First-principles data

When an H atom (neighbours Ga at 1.62 Å (which has 3 O), Ga at 1.81 Å (4 O); nearest O at 2.55 and 2.64 Å; H at 2.25 Å) at an O vacancy holding two H (charge +1; as two H on metals; the missing O was bonded to 3 Ga and 1 Zn; nearest metals Ga at 1.8 Å, Ga at 2.0 Å, Ga at 2.4 Å, Zn at 2.5 Å and Ga at 3.5 Å) in amorphous phase of In-Ga-Zn-O with 1:4:1 cation stoichiometry is calculated with HSE06 on r²SCAN geometries (remark: a learned potential made the glass; the structure isn't a minimum in HSE06; this form is never the stable one in HSE06), the Fermi contact term of the ¹H hyperfine interaction is 25.9 MHz, the A_min(¹H) (hyperfine principal value of smallest magnitude) is 21.1 MHz, the principal value of A(¹H) with the second-largest magnitude is 22.0 MHz and the principal hyperfine parameter A_ii of ¹H (largest in magnitude) is 34.6 MHz.